Calculated properties

Q: What does MACE-MPA-0 (machine-learned potential) give for HfPtAg (space group I4mm) (remark: without LO-TO splitting)?
A: The top optical phonon is 177 cm⁻¹.

Q: What does PET-OMat-S (machine-learned potential) give for CaF2-type cobalt disilicide (+4.5% shear strain between [110] and [001]) (remark: without LO-TO splitting)?
A: The top optical phonon is 347 cm⁻¹.

Q: What does LDA+U give for LiFeF6 (space group R-3) (remark: doubtful: it relaxed to a cell whose proportions differ from the given one's by over 8%; without LO-TO splitting)?
A: The top optical phonon is 687 cm⁻¹.

Q: What does DFT (LDA) give for GeSb2Se4 (space group R-3m) (-1.5% uniaxial strain along [0001]) (remark: without LO-TO splitting)?
A: The top optical phonon is 209 cm⁻¹.